Calculations on HfZrSn$_2$O$_8$ [Immm] with r²SCAN+D3(BJ)-ATM yield an electron effective mass m* of 0.38 m_e.
Calculations on B$_5$Bi$_2$As$_2$Sb [R3m] with PBEsol yield an electron effective mass m* of 0.31 m_e.
With r2SCAN, we obtain for AgMnInS3 [P1] an electron effective mass m* of 0.23 m_e.
Calculations on Cs3SbTe3 [R3m] with LDA yield an electron effective mass m* of 0.39 m_e.
Calculations on Sr$_2$PtH$_4$ [I4/mmm] with LDA yield an electron effective mass m* of 0.37 m_e.
Calculations on In$_4$GaP$_3$As$_2$ [Imm2] with WC (remark: doubtful: the gap is so narrow that the bands may be inverted) yield an electron effective mass m* of 0.02 m_e.
With MS0, we obtain for CsKIn$_2$Cl$_6$ [R3] an electron effective mass m* of 0.49 m_e.
With LDA (VWN), we obtain for B2PN [P-4m2] an electron effective mass m* of 0.28 m_e.
With PBEsol, we obtain for Ag$_2$HfCl$_2$Br$_4$ [C2/m] an electron effective mass m* of 0.72 m_e.
With rMGGAC, we obtain for Cs$_2$SnCl$_5$Br [I4mm] an electron effective mass m* of 0.64 m_e.
With PBEsol, we obtain for Ag$_2$SeI$_4$ [I4/m] an electron effective mass m* of 0.48 m_e.
With r2SCAN, we obtain for Y3BiO2S4 [Cm] an electron effective mass m* of 0.52 m_e.
Calculations on Ag$_2$ZnSnS$_4$ [Pc] with r2SCAN yield an electron effective mass m* of 0.16 m_e.
With r2SCAN, we obtain for InB$_4$PSbAs$_3$ [P1] an electron effective mass m* of 0.33 m_e.
Calculations on MgGeZn$_2$O$_4$ [Pmm2] with r²SCAN-L yield an electron effective mass m* of 0.64 m_e.
Calculations on Mg$_2$AuGaS$_4$ [I$\bar{4}$2m] with r2SCAN yield an electron effective mass m* of 0.22 m_e.